- Zr3Ti3GaBiSb (P-6): AM05 (remark: doubtful: it includes the strain energy of another functional's geometry) energy of mixing ΔE_mix (reference states: Zr3Ti3GaSb2 and Zr3Ti3GaBi2, both in space group P-62m) 1.672 meV atom⁻¹